First-principles data

## Sr2MnTiO6 (space group P4/mmm)
r2SCAN+U results
total magnetic moment per atom: 0.00 μB/atom